Computed values

crystal, space group, method, bandwidth of hyperbolic dispersion [eV], mean imaginary dielectric constant ε₂ due to interband transitions at wavelengths of 800 to 2500 nm
HgSb2, Cmcm, r2SCAN+rVV10, 0.00, 32
orthorhombic Er2Al, Pnma, DFT-r2SCAN, 0.00, 37